Simulation summary

Crystal  Space group  Case  Theory  Remark  Result
rhombohedral LaAlO3  R-3c  Li migration by the interstitial mechanism, path: the lowest for long-range travel, charge +1  r²SCAN  rough, as the host's stress is far from linear; depends on the cell's size; it may have changed its form; not checked against measurements  migration barrier at +1% strain under uniaxial stress along [100] in the most favourable orientation 0.536 eV
polar orthorhombic (Pca21) Hf0.5Zr0.5O2 with Ca on 6.25% of the cation sites and Ta on 12.5% of the cation sites  -  stress-free, one quasi-random Hf13Zr13Ta4Ca2O64 cell, uniform polarization reversal with the polar and spacer layers swapping roles  r2SCAN+rVV10  -  mean travel of the anions relative to the cations 0.569 Å; effective charge of an anion over its travel -1.96 e
4H-silicon carbide  #186  complex formed by Si-site vanadium and the C vacancy, on the hexagonal site of C and the hexagonal site of Si, net spin 1 μB at charge 0 and 0 μB at charge -1  DD-r2SCAN  the spin is unsure; a lower electronic state was found; the carrier changes its orbital on the way; such barriers missed their lab check, and real ones can be far lower  classical capture barrier from the configuration-coordinate curves (electron capture at charge 0) 0.29 eV; Marcus capture barrier (electron capture at charge 0) 0.37 eV; Marcus capture barrier (hole capture at charge -1) 0.61 eV
pyridine adsorbed on chlorinated α-Al2O3(0001), with 5.1 terminal Cl and 5.1 bridging OH per nm²  -  coverage 0.73 per nm², intact  r2SCAN+rVV10  at best metastable, as a reacted form is lower in r2SCAN+rVV10  shortest bond from adsorbate N to surface Al 2.02 Å; largest change in C-N bond length on adsorption 0.011 Å; largest change in C-C bond length on adsorption -0.010 Å
H-free amorphous silicon oxycarbide with 9 at.% C (Si42C10O64 model)  -  reaction Si-O + H2S → Si-SH + H-O of one molecule with one Si-O bond, at one 1.67 Å bond picked for a low transition state and for a low product, with the attacked Si bonded to 4 O, and the leaving O to 2 Si at an angle of 133° to the bond  rev-vdW-DF2 on r2SCAN+rVV10 geometries  barely checked against measurements; the glass is a bond-switching model; probably about 0.2 eV too low, to judge by coupled cluster on molecules  transition-state energy (relative to the free gas and the empty glass) 0.54 eV; activation barrier (from the molecule's lowest state beside the bond) 1.00 eV
first transition state for Si–O bond cleavage in SiF3-OSi(OH)3 (SiO2 cluster model) by HF in water  -  1 further explicit water, etchant at 1 mol/L, associative path; at this point: Si-F forms and H transfer  B3LYP-D4/C-PCM  -  Si-O distance (bond to the leaving group) 1.599 Å; magnitude of the imaginary frequency 248 cm-1; Si-F distance (forming bond) 2.215 Å; angle between the forming bond and the bond to the leaving group 83 degrees
interstitial hydrogen near the 4H-SiC(11-20)/SiO2 interface  -  0.1 Å into the amorphous SiO2 from interface 1, bonded to 1 C at charge +1, bonded to 2 Si at charge -1  r²SCAN  one site in one model; the same calculation in HSE06 missed its lab check  transition level above valence band of 4H-SiC (+1/0) 1.46 eV
wurtzite aluminum nitride  -  Ge_Al–Ge_Al, charge +1, spin 1/2, about Cs symmetry, nucleus: Al with 4 N at 1.87 to 1.89 Å, 3.17 Å from the atom with the most spin, mean of 2 alike  DD-PBE0 on HSE06 geometries  this charge is never the stable one  quadrupole coupling eQVzz/h of ²⁷Al -2.54 MHz; net spin on the atom (in its Voronoi cell) 0.004 electrons
fluorine substituting for oxygen in amorphous gallium zinc oxide with Ga:Zn = 5:1  -  at an O site originally bonded to Ga at 1.85 Å, Ga at 1.86 Å, Ga at 1.96 Å, Fermi level at the conduction band minimum, against ½F2 and ½O2  HISS  a learned potential made the glass; not checked against measurements; one site in one model; may include the glass's own relaxation; includes a lasting rearrangement of the glass  formation energy (charge +1) 0.34 eV
gas-phase protolysis Rh(MeCp)(chd) + HBr → Rh(chd)Br + MeCpH  -  MeCpH: 1-methylcyclopentadiene, chd: 1,3-cyclohexadiene  PW6B95-D3(BJ)//ωB97X-D3(BJ)  the same calculation in ωB97M-V missed its lab check on activation energies; the saddle lies below the separated products; a lower saddle may exist  activation enthalpy at 298 K (from separated reactants, singlet path) 57.7 kJ/mol
monoclinic zirconia  -  Al_Zr–C_O, charge +1, on the O site with 3 Zr at 2.05 to 2.16 Å, atom: Zr with 6 O at 2.05 to 2.31 Å and 1 C at 2.39 Å, 2.2 Å from the defect  HSE06 ΔSCF on r2SCAN geometries  such values missed their lab check, which had only other elements  core-level Zr 3d binding-energy shift (relative to the perfect crystal) -0.62 eV
zinc-blende GaAs  F-43m  F on As's site, net spin 1 μB at charge +1 and 0 μB at charge 0  HISS  one charge is never the lowest (negative U); it has rearranged away from the named sites; from an extrapolated curve; such values missed their lab check  relaxation energy (charge +1, from the geometry of charge 0) 0.99 eV
amorphous indium-gallium oxide (1:5 In:Ga)  -  O atom (bonded to 2 In and 2 Ga; 3.58 Å from the defect) at interstitial H (charge +1; as a hydroxyl; nearest metals Ga at 2.3 Å, In at 2.4 Å, Ga at 2.5 Å, In at 2.7 Å and Ga at 2.8 Å)  HSE06 on r2SCAN geometries  such values missed their lab check; a learned potential made the glass  quadrupole coupling C_Q of ¹⁷O -2.62 MHz
diffusion of the pair of substitutional Cl and a vacancy on Al sites along the Σ3 (112)[1-10] symmetric tilt grain boundary in L12 Al3Sc  -  -  GGA-PBEsol  not checked against measurements  segregation energy from the same defect in bulk Al3Sc (negative if bound) -1.53 eV
cubic zinc telluride  -  Si_Zn center, neutral, Si relaxed off the site, like an interstitial beside a vacancy  r2SCAN + T-matrix and Boltzmann transport  this method missed its lab check  threshold defect concentration (lowering the lattice thermal conductivity at 300 K by 10%) 1e+19 cm⁻³; threshold defect concentration (lowering the lattice thermal conductivity at 300 K by 50%) 1.4e+20 cm⁻³
Ruddlesden-Popper Sr5Ti4O13 supercell (2 f.u.) containing 2 K on the Sr sublattice and 2 Ta on the Ti sublattice  -  lowest arrangement found, stress-free, space group C2  GGA-PBEsol  not checked against measurements  lowest zone-center optical phonon (44-atom cell, no LO-TO splitting) 28 cm-1; highest zone-center optical phonon (44-atom cell, no LO-TO splitting) 861 cm-1
vacancy-compensated Al-doped Pca2₁ Hf0.75Zr0.25O2, Al on 6.25% of cation sites and vacancies on 1.56% of O sites  -  stress-free, one quasi-random Hf23Zr7Al2O63 cell, single domain, axis 1 the long one and 3 along the polarization as counted from fluorite  HSE  not checked against measurements  piezoelectric constant e33 -1.18 C/m²; piezoelectric constant e31 -1.89 C/m²; piezoelectric constant e32 -1.42 C/m²; piezoelectric constant e15 -0.34 C/m²; piezoelectric constant e24 0.78 C/m²
dissociation of adsorbed HCOOH to adsorbed HCO and OH on the Mo(110) surface with C6H6 preadsorbed at a coverage of 1.7 nm⁻²  -  1.75 nm² cell  RPBE//rev-vdW-DF2  -  activation barrier from the adsorbed reactant 0.20 eV; reverse activation barrier from the separately adsorbed products 1.41 eV
bare bixbyite In2O3(111)  -  recoil ejection of O from the surface, kick 25° from the outward normal at a random open azimuth to the O atom, which has 3 O-In bonds to the surface and is outermost, 1.78 nm² cell at 0 K  r2SCAN molecular dynamics  not checked against measurements  outward kinetic energy left to the O once it has escaped (estimated after a recoil of 7.03 eV) 0.15 eV; outward kinetic energy left to the O once it has escaped (estimated after a recoil of 7.509 eV) 0.54 eV; outward kinetic energy left to the O once it has escaped (estimated after a recoil of 9.545 eV) 2.23 eV
F/Ge(100)-(2×1) with F-Ge-Ge-F dimers  -  etch step (*Ge)2(*GeF)GeF + MeOH(g) → (*Ge)2(*GeF)Ge(OCH3) + HF(g) (MeOH replacing F), 1.28 nm² cell  HSE06-D3(BJ)//r2SCAN+rVV10  its k-points omit Γ, so the gap may be too wide  lowest unoccupied level of the slab (after the step, with any gaseous product gone, relative to vacuum) -5.32 eV
hydroxylated h-La2O3(0001) slab carrying 10.0 OH groups per nm²  -  band of the bend of OH bonded to three La (mixed with the bend of OH bonded to Hf and two La; the 2nd highest in wavenumber of 4 such; 2 modes per cell) at the reacting site before the step O-H* + O-HfCl3* → (O)2HfCl2* + HCl (earlier: HfCl4 binds at O-H and loses Cl as HCl), 1.2 nm² cell  r2SCAN+rVV10  not checked against measurements; one of several forms of this termination  infrared intensity (per cell, field normal to the surface) 0.2 km/mol
(2×1)-reconstructed Si(100) carrying one F on every dimer atom  -  etch step Cl(g) → Cl (on the site's own Si), with the surface's Si-Si parted (the first reaction of Cl• near the Si-Si dimer bond of (*Si)2(*SiF)SiF), 1.18 nm² cell  HSE06-D3(BJ)//r2SCAN+rVV10  not checked against measurements; the path was followed in a higher electronic state; without the halogen atom's spin-orbit coupling  reaction energy (from the separated reactants to the product) -1.80 eV
H interstitial near the HfO2/GaN(0001) interface  -  2.4 Å into the GaN from interface 2, the N face, (000-1), of GaN against HfO2, bonded to 1 N at charge +1, bonded to 3 Ga at charge -1  HSE  one site in one model; this method missed its lab check  isotropic H-1 hyperfine coupling of the atom with the most spin (charge state 0) 1096.8 MHz
the reaction SiH3CH3* → CH3* + SiH3* on Si-terminated TaSi2(10-12) precovered with 7.9 Br per nm²  -  1.53 nm² cell  optB88-vdW//rev-vdW-DF2  not checked against measurements; the surface itself rearranges; an adsorbed state may be short-lived; the layer has a lower arrangement that the search missed; may include a further rebuilding of the surface  reaction energy (each species adsorbed separately) 1.78 eV
amorphous gallium-zinc oxide (1:5 Ga:Zn)  -  Ga atom (neighbours O at 1.81, 1.82 and 1.85 Å; H at 1.64 Å; nearest metal Zn at 2.90 Å; 1.64 Å from the defect) at an O vacancy holding two H (charge 0; as two H on metals; the missing O was bonded to 1 Ga and 3 Zn; nearest metals Ga at 1.6 Å, Zn at 2.1 Å, Zn at 2.2 Å, Zn at 3.0 Å and Zn at 3.5 Å)  HSE06 ΔSCF on r2SCAN geometries  not checked against measurements; a learned potential made the glass; includes a lasting rearrangement of the glass  core-level Ga 2p binding-energy shift (relative to its element's mean in the defect-free film) -0.05 eV
SiH3(NMe2) adsorbed on Cu(100), with half a layer of Cl in fourfold hollows (c(2×2))  -  coverage 0.99 per nm², intact  r2SCAN+rVV10  -  deformation energy of the surface 0.00 eV; deformation energy of the adsorbate 0.01 eV; interaction energy of the deformed adsorbate and surface -0.39 eV; nonlocal dispersion term of the adsorption energy -0.29 eV
gas-phase protolysis TiCpCl3 + HI → TiCl3I + CpH  -  -  r2SCAN-D4//ωB97X-D3(BJ)  the same calculation in ωB97M-V missed its lab check on transition metals' reaction enthalpies  reaction enthalpy at 298 K 29.0 kJ/mol
the aqueous oxidation of the Si-Ge bond of SiH2(OH)-GeH3 (a cluster model of SiGe) by peracetic acid with HF  -  3 further explicit waters, etchant at 1 mol/L, its parts already together, multistep oxidation  ωB97M-V/C-PCM//B3LYP-D4  this method missed its lab check; ωB97M-V's barriers for Ge and SiGe are far above those from measured etch rates  Gibbs energy barrier at 25 °C (largest rise from the reactants or any minimum reached first) 92.5 kJ/mol; log10 of the Eyring rate per bond in s⁻¹ (25 °C, 1 mol/L of preassociated etchant) -3.4
Ru(C6H6)(chd) adsorbed on Ru(10-15) precovered with 1.2 chd per nm²  -  1.69 nm² cell, chd: 1,3-cyclohexadiene  rev-vdW-DF2  an adsorbate's ring lies on the surface, and has nearly left its metal  shortest bond from adsorbate Ru to surface Ru 2.66 Å; shortest bond from adsorbate C to surface Ru 2.11 Å; longest Ru-C bond length within the adsorbate 2.43 Å; longest C-C bond length within the adsorbate 1.54 Å; Ru-H bond length within the adsorbate 1.82 Å; C-H bond length within the adsorbate 1.15 Å
pristine platinum (111) substrate  -  O atom (bonded to H and C) of intact adsorbed HCOOH, coverage 0.94 per nm²  RPBE ΔSCF on r2SCAN+rVV10 geometries  not checked against measurements  core-level O 1s binding-energy shift (relative to O bonded to H and C in gaseous HCOOH, after adding the adsorbate-free surface's work function) -2.11 eV
amorphous In-Ga oxide (In:Ga = 1:2)  -  O vacancy (charge +2)  r²SCAN  not checked against measurements; a learned potential made the glass; with the core hole its sign may differ; some sites include a lasting rearrangement of the glass  scatter (1σ) of the initial-state O 1s binding-energy shift (among 37 sites, each averaged over the O within 4 Å of the defect, relative to the same atoms without it) 0.13 eV
amorphous In-Ga-Zn-O (In:Ga:Zn = 10:1:1)  -  Zn atom (neighbours O at 1.93, 1.97, 2.01 and 2.02 Å; nearest metal In at 3.07 Å; 2.23 Å from the defect) at an O vacancy (charge +2; the missing O was bonded to 2 In and 1 Zn; nearest metals Zn at 2.2 Å, In at 2.3 Å, In at 2.9 Å, Ga at 3.0 Å and In at 3.6 Å)  r²SCAN  not checked against measurements; a learned potential made the glass; without the cell's charged background, about 0.2 eV higher per unit of positive charge; with the core hole its sign may differ  initial-state Zn 1s binding-energy shift (relative to its element's mean in the defect-free film) 0.07 eV; initial-state Zn 1s binding-energy shift (relative to the same atom without the defect) 0.58 eV